DFT results

compound	space group	system	theory	remark	A$_{iso}$(⁶⁹Ga) [MHz]	⁶⁹Ga anisotropic hyperfine parameter b (A∥ = a + 2b) [MHz]
wurtzite GaN	P63mc	Li on Ga's site next to Zn on Ga's site, charge -1, spin 1, about Cs symmetry, nucleus: Ga with 4 N at 1.92 to 1.95 Å, 1.95 Å from the atom with the most spin	DD-PBE0 on HSE06 geometries	the isotropic part lacks core polarization	-46.2	1.22